| Crystal | Method | Remark | Result |
|---|---|---|---|
| amorphous InSiGaWOx (In:Si:Ga:W = 61:21:11:7) | r²SCAN with HSE06's shift | a learned potential made the glass | calculated Eg (Tauc) 3.50 eV; index of refraction at 633 nm 1.950 |
| amorphous HfSrScOx (Hf:Sr:Sc = 60:35:5) | r²SCAN+rVV10 | a learned potential made the glass | gravimetric density 7.271 g/cc; Young's modulus E 105 GPa; avg. CN of cations 6.24; average bond length 2.266 Å; formation energy -3.60 eV per atom |
| amorphous Al81La19 oxynitride with 21% N | r²SCAN with HSE06's shift | a learned potential made the glass | index of refraction at 633 nm 1.861 |
| amorphous Hf62Sr38 oxide | r2SCAN meta-GGA | a learned potential made the glass | low-frequency dielectric constant 16.2 |
| amorphous Sb38Ge25Se37 | r²SCAN with HSE06's shift | a learned potential made the glass | index of refraction at 1550 nm 4.487 |
| amorphous SiMgBaOx (Si:Mg:Ba = 55:40:5) | r²SCAN with HSE06's shift | a learned potential made the glass | calculated Eg (Tauc) 6.10 eV; index of refraction at 633 nm 1.577 |
| amorphous Ga30As25S31Se14 | r2SCAN meta-GGA | a learned potential made the glass | low-frequency dielectric constant 12.9 |
| amorphous HfZrAlOx (Hf:Zr:Al = 75:19:6) | r²SCAN+rVV10 | a learned potential made the glass | gravimetric density 8.466 g/cc; Young's modulus E 160 GPa; avg. CN of cations 6.37; average bond length 2.100 Å; formation energy -3.68 eV per atom |
| amorphous Zr41Hf37Ge22 oxide | r²SCAN+rVV10 | a learned potential made the glass | gravimetric density 6.681 g/cc; Young's modulus E 129 GPa; avg. CN of cations 5.99; average bond length 2.065 Å; formation energy -3.25 eV per atom |
| amorphous Sb23Ge14Te56Se7 | r²SCAN+rVV10 | a learned potential made the glass | gravimetric density 5.587 g/cc; Young's modulus E 20.6 GPa; average atomic coordination 2.64; average bond length 2.765 Å; formation energy -0.00229 eV per atom |
| amorphous InGaMgOx (In:Ga:Mg = 71:16:13) | r²SCAN+rVV10 | a learned potential made the glass | gravimetric density 6.336 g/cc; Young's modulus E 110 GPa; avg. CN of cations 5.38; average bond length 2.113 Å; formation energy -1.93 eV per atom |
| amorphous SiPLaCaOx (Si:P:La:Ca = 55:23:12:10) | r2SCAN meta-GGA | a learned potential made the glass | low-frequency dielectric constant 6.76 |
| amorphous Ge–Sb–Te–S (21 at.% Ge, 13 at.% Sb, 45 at.% Te and 21 at.% S) | r2SCAN meta-GGA | a learned potential made the glass | low-frequency dielectric constant 22.0 |
| amorphous SiZrBOx (Si:Zr:B = 59:24:17) | r2SCAN meta-GGA | a learned potential made the glass | low-frequency dielectric constant 6.21 |
| amorphous Mo–Y–Zr–Al (51 at.% Mo, 20 at.% Y, 17 at.% Zr and 12 at.% Al) | r2SCAN meta-GGA | a learned potential made the glass | gravimetric density 7.041 g/cc; average atomic coordination 12.4; average bond length 3.063 Å; formation energy 0.137 eV per atom |
| amorphous ZnMgSnOx (Zn:Mg:Sn = 69:25:6) | r2SCAN meta-GGA | a learned potential made the glass | low-frequency dielectric constant 11.3 |